Crystal; Symmetry; System; Functional; Remark; Result
LaPtGe3; P2/m; point defect Al_Ge (site 2 of 3), with 8.33% aluminum; LAK; -; density of states within about 0.4 eV of the Fermi level 0.317 states/eV per atom
PuCu2Si2; I4/mmm; Ag substituting for Cu, 1 in 10; HSE06; not the ground state; "density of states within about 0.4 eV of the Fermi level 0.205 states/eV per atom; spin polarisation near the Fermi level 4.36 %; net spin moment of the cell 25.03 μB; largest spin moment on one atom 4.745 μB"
CuMn4GaSe8; I-4m2; point defect N_i^{0}, 28 atoms per supercell; HSE06; -; "density of states within about 0.4 eV of the Fermi level 0.251 states/eV per atom; spin polarisation near the Fermi level 97.80 %; net spin moment of the cell 31 μB; largest spin moment on one atom 4.195 μB"
MgLa2Pt3Sn4; C222; Bi substituting for Sn (site 3 of 3), 1 in 12; r²SCAN+SOC; -; density of states within about 0.4 eV of the Fermi level 0.356 states/eV per atom
Mg2TaAlB8; P6/mmm; neutral Al-on-Ta antisite, 48-atom cell; PBEsol; -; density of states within about 0.4 eV of the Fermi level 0.131 states/eV per atom
Ti2Ru3Ga; P-3m1; -; rev-vdW-DF2; -; density of states within about 0.4 eV of the Fermi level 0.563 states/eV per atom
Sc4Rh2Ga; R-3m; point defect Al_Ga, 1 out of 4; PBEsol; -; density of states within about 0.4 eV of the Fermi level 0.664 states/eV per atom
IrAl3; P63/mmc; -; rev-vdW-DF2; -; density of states within about 0.4 eV of the Fermi level 0.220 states/eV per atom
Hf3Ti2Sb3; P63/mcm; point defect Sb_Ti^{0}, 32 atoms per supercell; OFR2; -; density of states within about 0.4 eV of the Fermi level 0.781 states/eV per atom
Ga5AlN3As3; P3m1; -; PBEsol; -; density of states within about 0.4 eV of the Fermi level 0.113 states/eV per atom
V3Cr2W3; Fmmm; -; r2SCAN; -; density of states within about 0.4 eV of the Fermi level 0.747 states/eV per atom
Sr2IrPdO6; P-1; -; r2SCAN; -; "density of states within about 0.4 eV of the Fermi level 0.178 states/eV per atom; spin polarisation near the Fermi level -18.61 %; largest spin moment on one atom 1.215 μB"
Zr2O; P-3m1; N substituting for O, 1 in 9; HSE06; -; density of states within about 0.4 eV of the Fermi level 0.243 states/eV per atom
Ba2CuO3; Immm; -; r²SCAN+SOC; doubtful: a missing or small moment may come from starting with too little spin, or none; density of states within about 0.4 eV of the Fermi level 0.123 states/eV per atom
distorted 1T-NbTe2; -; point defect Cd_Nb (site 2 of 2), 1 out of 9; HSE06; -; density of states within about 0.4 eV of the Fermi level 0.357 states/eV per atom
211 MAX phase Nb2AlC; -; point defect Cd_Al, with 25% cadmium; HSE12s; -; density of states within about 0.4 eV of the Fermi level 0.337 states/eV per atom
FePt4; R-3m; point defect Al_Fe, 1 out of 7; PBEsol; -; "density of states within about 0.4 eV of the Fermi level 1.089 states/eV per atom; spin polarisation near the Fermi level -1.84 %; net spin moment of the cell 20.27 μB; largest spin moment on one atom 2.867 μB"
Ta2Pd; Fmmm; neutral Ta-on-Pd antisite, 27-atom cell; optB86b-vdW; -; density of states within about 0.4 eV of the Fermi level 0.838 states/eV per atom
Y4CNS2; P2/m; -; LDA; -; density of states within about 0.4 eV of the Fermi level 0.231 states/eV per atom
TiTaNbIr; F-43m; neutral Ta vacancy, 32-atom cell; r2SCAN; -; density of states within about 0.4 eV of the Fermi level 0.809 states/eV per atom
HfTiW14; Cmmm; point defect V_W^{0} (site 5 of 6), 32 atoms per supercell; HSE06; -; density of states within about 0.4 eV of the Fermi level 0.460 states/eV per atom
Ni3Cu3Sn2; Pmmm; point defect Co_Cu (next to 2 Cu, 6 Ni and 4 Sn), 1 out of 12; r2SCAN; -; "density of states within about 0.4 eV of the Fermi level 0.499 states/eV per atom; spin polarisation near the Fermi level -3.78 %"
ScZr4Se8; R-3m; -; HSEsol; -; density of states within about 0.4 eV of the Fermi level 0.338 states/eV per atom
CaCu4Sb2; P42/mnm; -; HSE06; -; density of states within about 0.4 eV of the Fermi level 0.166 states/eV per atom
MnPt2Cu5; Pbam; -; r2SCAN; -; "density of states within about 0.4 eV of the Fermi level 0.296 states/eV per atom; largest spin moment on one atom 4.074 μB"
HfV2P; Cmcm; -; MS-B86bl; -; density of states within about 0.4 eV of the Fermi level 0.535 states/eV per atom
BaCaCoN2; C2/m; -; PBEsol; -; "density of states within about 0.4 eV of the Fermi level 0.574 states/eV per atom; spin polarisation near the Fermi level -41.05 %; largest spin moment on one atom 0.739 μB"
TaWSSe3; P-3m1; point defect P_Se (site 2 of 3), 1 out of 18; rVV10; -; density of states within about 0.4 eV of the Fermi level 0.351 states/eV per atom
InNiGe; F-43m; point defect Ni_Ge^{0}, 24 atoms per supercell; HSE06; -; density of states within about 0.4 eV of the Fermi level 0.368 states/eV per atom
CaLaAl2Si2; P-3m1; point defect Hf_Ca, 1 out of 4; OFR2; -; density of states within about 0.4 eV of the Fermi level 0.369 states/eV per atom
MnAl2Si; P63/mmc; -; LDA; -; density of states within about 0.4 eV of the Fermi level 0.450 states/eV per atom
YZnIn2; P4/mmm; La substituting for Y, 1 in 8; LDA; -; density of states within about 0.4 eV of the Fermi level 0.402 states/eV per atom